crystal, symmetry, theory, d_min(W–any atom) [Å]
monoclinic tungstic oxide, P21/c, PBE, 1.786